First-principles data

With r2SCAN+rVV10, we obtain for the reaction [C4H9S]* + MoO2(acac)2 → acac* + [C4H9S]MoO2(acac) (MoO2(acac)2 = bis(acetylacetonato)dioxomolybdenum) at a full inhibitor layer of butanethiol (bound by BuSH → C4H9S* + ½ H2; 5.9 per nm²), less one molecule per cell, on pristine Mo(110) (A = 1.54 nm² per cell) (remark: not checked against measurements; the separated products may be too high) a reaction energy including product desorption, relative to the separated reactants of 1.37 eV.

Calculations on the reaction Ru(C6H6)(tmm)* → Ru(CH2C(CH)CH2)(C6H6)* + H* on Ru(0001) precovered with 12.6 O per nm² (1.59 nm² cell, tmm: trimethylenemethane) with rev-vdW-DF2 (remark: this method puts whole depositions too far uphill; includes a transfer of charge that depends on the cell, and is probably overstated) yield a reaction energy relative to isolated adsorbed species, without coadsorbate interactions of 0.11 eV.